DFT results

FeSi-type RuGe was studied in HSE06 with spin-orbit coupling where it matters, averaged at 300 K, over all directions, where its mean hole mass in HSE06 equals 1.53 mₑ.
ZnAs (Pbca) was studied in HSE06 with spin-orbit coupling where it matters, averaged at 300 K, over all directions, where its mean hole mass in HSE06 equals 0.32 mₑ.
As1 Cd1 In1 S1 (R3m) was studied in HSE06 with spin-orbit coupling where it matters, averaged at 300 K, over all directions, where its mean hole mass in HSE06 equals 0.26 mₑ.
BaCu2S2 (Pnma) was studied in HSE06 with spin-orbit coupling where it matters, averaged at 300 K, over all directions, where its mean hole mass in HSE06 equals 0.71 mₑ.
ordered Mg₀.₅Zn₀.₅S (Pna2₁) (carriers: holes) was studied in HSE06 with spin-orbit coupling where it matters, averaged at 300 K, over all directions, where its mean hole mass in HSE06 equals 1.59 mₑ.
Within HSE06 with spin-orbit coupling where it matters, averaged at 300 K, over all directions, Cd2 Cu1 Ga1 Te4 (I4̄2m) is found to have a mean hole mass in HSE06 of 0.48 mₑ.
Within HSE06 with spin-orbit coupling where it matters, averaged at 300 K, over all directions, Ag3 P7 Sn1 (P2₁/m) is found to have a mean hole mass in HSE06 of 0.65 mₑ.
Within HSE06 with spin-orbit coupling where it matters, averaged at 300 K, over all directions, Ag2InBSe4 (I-4) is found to have a mean hole mass in HSE06 of 0.83 mₑ.
Within HSE06 with spin-orbit coupling where it matters, averaged at 300 K, over all directions, Ag4 Cd1 Ge2 S7 (Cc) is found to have a mean hole mass in HSE06 of 1.89 mₑ.
Within HSE06 with spin-orbit coupling where it matters, averaged at 300 K, over all directions, zinc-blende aluminum monophosphide (F4̄3m) (carriers: holes) is found to have a mean hole mass in HSE06 of 0.69 mₑ.
Within HSE06 with spin-orbit coupling where it matters, averaged at 300 K, over all directions, Ag1 Cu1 Ga2 Se2 Te2 (C2) is found to have a mean hole mass in HSE06 of 0.42 mₑ.
Within HSE06 with spin-orbit coupling where it matters, averaged at 300 K, over all directions, Ag2 Ba1 S4 Sn1 (I222) is found to have a mean hole mass in HSE06 of 0.46 mₑ.
Within HSE06 with spin-orbit coupling where it matters, averaged at 300 K, over all directions, Al2 As3 In1 (Cc) is found to have a mean hole mass in HSE06 of 0.54 mₑ.
Within HSE06 with spin-orbit coupling where it matters, averaged at 300 K, over all directions, CuRhSnS4 (Imma) is found to have a mean hole mass in HSE06 of 1.05 mₑ.
Cu15 Ge8 S32 Tl1 Zn8 (P4̄) (carriers: holes) was studied in HSE06 with spin-orbit coupling where it matters, averaged at 300 K, over all directions, where its mean hole mass in HSE06 equals 3.51 mₑ.
ordered Cd₀.₈Zn₀.₂S (R3m) was studied in HSE06 with spin-orbit coupling where it matters, averaged at 300 K, where its mean hole mass in HSE06 equals 1.13 mₑ.